[MACE-MPA-0 (machine-learned potential)] Sr5N2Se2 (C2/m), +3% biaxial strain in the (001) plane: V/N = 28.3 A^3/atom